DFT results

short-circuited Ag/o-Hf0.5Zr0.5O2/Ag heterostructure (polar Pca2_1 phase, all layers (111)-oriented), single-domain ordered-alloy slab with 6 cation planes, face-centered cubic silver strained to match it, abrupt contacts, P = 0 for cubic fluorite, planes indexed in the direction of P by r2SCAN+rVV10 (remark: not checked against measurements; the electrode is strained by up to 6.6%; an electrode reconstructed) => plane-resolved DOS at E = EF in cation plane no. 1 0.017 per eV per cation, plane-resolved DOS at E = EF in cation plane no. 2 0.0011 per eV per cation, plane-resolved DOS at E = EF in cation plane no. 3 6e-05 per eV per cation, plane-resolved DOS at E = EF in cation plane no. 4 0.00015 per eV per cation, plane-resolved DOS at E = EF in cation plane no. 5 0.0029 per eV per cation, plane-resolved DOS at E = EF in cation plane no. 6 0.075 per eV per cation
gaseous AlMe(OiPr), name: isopropoxo(methyl)aluminium by ωB97X-D3(BJ) => Hirshfeld charge of the aluminum atom 0.40 e, Hirshfeld charge on the CH₃ ligand -0.16 e, Hirshfeld partial charge of the isopropoxo ligand -0.25 e, unpaired spin population on aluminum from Hirshfeld analysis 0.78, Hirshfeld spin population ρs(CH₃) 0.14, Hirshfeld spin population of the OiPr group 0.08
beta-Ga2O3 (space group C2/m), Zn on Ga's site, charge 0, spin 1/2, on the Ga site with 4 O at a mean 1.84 Å, about Cs symmetry, nucleus: Ga with 6 O at 1.92 to 2.08 Å, 2.05 Å from the atom with the most spin, mean of 2 alike by r2SCAN on HSE06 geometries => e²qQ/h for ⁶⁹Ga 12.4 MHz, N↑ − N↓ in the atom's Voronoi cell -0.007 electrons
α-quartz SiO2 (space group P3221), B on Si's site next to interstitial Na, charge 0, atom: B with 4 O at 1.43 to 1.52 Å, part of the defect by PBEsol ΔSCF on r2SCAN geometries (remark: such values missed their lab check, which had only other elements) => B 1s XPS chemical shift vs. B on the Si site (q = -1) 1.13 eV
D024 ZrPd3 (space group P63/mmc), r2SCAN structure by r2SCAN + Boltzmann transport with a constant mean free path (remark: this method missed its lab check) => apparent carrier concentration from the magnitude of the mean Hall coefficient at 295 K 1.33 ×10²² cm⁻³, carrier Hall mobility normalised to a mean free path of 1 nm at 295 K 1.39 cm²/(V s)
gaseous Zn(iPr)⁻, singlet, anion of: isopropylzinc by ωB97X-D3(BJ) => Zn–C distance (center to ligand) 2.197 Å
the aqueous cleavage of the Ge-O bond of Ge(OH)3-OGe(OH)3 (a cluster model of GeO2) by F⁻, 3 further explicit waters, etchant at 1 mol/L, an alternative to the lowest path found, associative path by LC-ωPBE-D3(BJ)/SMD//B3LYP-D4 (remark: this method missed its lab check) => Gibbs free energy of activation ΔG‡ at 25 °C for the greatest climb from the reactants or any previously reached minimum 65.3 kJ mol⁻¹
cubic tungsten (space group Im-3m), bound vacancy–chlorine pair by DFT (r2SCAN) (remark: not checked against measurements) => log₁₀ cv for 50% Cl trapping at 100 °C (cv in vacancies per host atom) -101.6, log₁₀ cv for 50% Cl trapping at 400 °C (cv in vacancies per host atom) -56.8, log₁₀ cv for 50% Cl trapping at 800 °C (cv in vacancies per host atom) -36.0
clean (2×1)-reconstructed Si0.75Ge0.25(001) under −1.0% epitaxial strain, matched to Si, reaction SiH3CH3(g) → SiH2CH3* + H* (dissociative adsorption) at the two atoms of one dimer (bare Ge and bare Ge), 2.36 nm² surface cell by r2SCAN+rVV10 (remark: one random arrangement of the alloy) => interatomic distance of the newly created Si-Ge bond in the reaction product 2.38 Å, interatomic distance of the newly created H-Ge bond in the reaction product 1.54 Å
Si-doped monoclinic HfO2 (P21/c) with 6.25% of cation sites substituted, fully relaxed, single Hf30Si2O64 SQS by DFT (r2SCAN) (remark: not checked against measurements) => mean high-frequency relative permittivity 4.46
4H-silicon carbide, (Vac(Si)–Ti(Si)) defect complex, 4H polytype, charge -3, spin 1/2, on the hexagonal site of Si and the quasi-cubic site of Si, about C1 symmetry, nucleus: Si with 4 C at 1.83 to 1.91 Å, 1.83 Å from the atom with the most spin, the higher in isotropic coupling's size of 2 such by PBEsol on HSE06 geometries => N↑ − N↓ in the atom's Voronoi cell 0.012 electrons
aqueous speciation reaction [Sb(OH)3] + C4H6O6 = [Sb(C4H4O6)(OH)(H2O)] + H2O, ligand, in any protonation state: L-tartrate by ωB97M-V/C-PCM//B3LYP-D4 with no outer waters (remark: not checked against measurements, and ωB97M-V/SMD's mean absolute error on binding constants is 8.1 log units) => log K at 25 °C 2.6